We ran r2SCAN-D4//ωB97X-D3(BJ) on the gas-phase ion-pair formation e⁻ + ZnEt2(NHMe2) → ZnEt(NHMe2)⁺ + C2H5⁻ + e⁻ (remark: not checked against measurements) and found that its 0 K thermochemical threshold energy is 7.86 eV.
We ran transition-state theory on ωB97M-V//r2SCAN+rVV10 on the reaction RuCpEt(CO)2 → Ru(C5H5)Et(CO)* + CO (RuCpEt(CO)2 = dicarbonyl(cyclopentadienyl)(ethyl)ruthenium) on non-crystalline SiO2 with 4.1 surface OH groups per square nanometer (at a gas pressure of 10 Pa, in a 1.45 nm² simulation cell) (remark: r2SCAN+rVV10 missed its lab check on sticking probabilities; one patch of a glass that a learned potential made; the slab has a lower form; with estimated vibrations) and found that its common logarithm of the forward reaction rate coefficient (per second, from the adsorbed state) at 250 °C is -5.5.
We ran transition-state theory on rev-vdW-DF2//r2SCAN+rVV10 (no better than guessing on published processes) on the initial uptake of RuO4 after the inhibitor butylamine (100 Pa; a full layer wherever it stays) on clean TiN(100) versus NH2/NH-terminated amorphous Si3N4 (4.3 and 4.3 nm⁻², respectively) (partial pressure of the precursor: 10 Pa) (remark: this method missed its lab check on sticking probabilities; first steps on ideal surfaces, not a film's selectivity; one patch of a glass that a learned potential made; the limits are for a further step that takes 1 s or no time; the slab has a lower form; this approach missed its lab check on selectivity; uptake on Si3N4 may be too low; uptake on TiN(100) is rough) and found that its lower limit of lg(r_TiN(100)/r_Si3N4) at 350 °C is 7.8 and its upper limit of the common logarithm of the ratio of the uptake rate on the (100) surface of TiN to that on Si3N4 at 350 °C is 10.1.
When Sr-doped antipolar orthorhombic Pbca Hf0.5Zr0.5O2 with 9.38% Sr on the cation sites and 4.69% charge-compensating O vacancies on the O sites (fully relaxed Zr15Hf14Sr3O61 supercell, one special quasi-random structure) is calculated with r2SCAN+rVV10 (remark: not checked against measurements), the energy above the polar orthorhombic phase (Pca2_1) is -29.4 meV per formula unit.
When the gas-phase ion-pair formation e⁻ + InMe(OMe)2 → InMe(OMe)⁺ + OCH3⁻ + e⁻ is calculated with ωB97M-V//ωB97X-D3(BJ) (remark: not checked against measurements), the 0 K thermochemical threshold energy is 8.16 eV.
When *W(CO)6 → *W(CO)5 + *CO on the Si-terminated (112) facet of tetragonal-phase WSi2 is calculated with RPBE//rev-vdW-DF2 (remark: the barrier may be far too high, as the path may not begin at the reactant's lowest pose), the transition-state level on the energy profile, with the gas-phase reactant as zero is 1.33 eV.
When the reaction [C2H4S2]H* + Ru(EtCp)2 → [C2H4S2]Ru(EtCp)* + EtCpH (Ru(EtCp)2 = bis(ethylcyclopentadienyl)ruthenium) at a full inhibitor layer of 1,2-ethanedithiol (bound by ethanedithiol → C2H5S2* + ½ H2; 3.2 per nm²) on bare ruthenium(0001) (1.57 nm² supercell) is calculated with optB88-vdW//r2SCAN+rVV10 (remark: not checked against measurements; other bonds change too), the energy of the separated products relative to the separated reactants is -1.73 eV.
We ran transition-state theory on rev-vdW-DF2//r2SCAN+rVV10 on the reaction MoF6 → MoF4* + F* + F* (in which further bonds part too) on bare tungsten(110) (at a gas pressure of 10 Pa, in a 1.13 nm² simulation cell) (remark: this method missed its lab check on sticking probabilities; a higher saddle may lie on the way; a structure isn't fully relaxed; its electronic state is in doubt; other bonds change too; the saddle may be that of another motion; with estimated vibrations) and found that its log10 of the net rate per site in s⁻¹ at 150 °C, for this reaction in the absence of competing ones is 4.2, its log10 of the net rate per site in s⁻¹ at 250 °C, for this reaction in the absence of competing ones is 4.2, its log10 of the net rate per site in s⁻¹ at 350 °C, for this reaction in the absence of competing ones is 4.2 and its log10 of the net rate per site in s⁻¹ at 450 °C, for this reaction in the absence of competing ones is 4.1.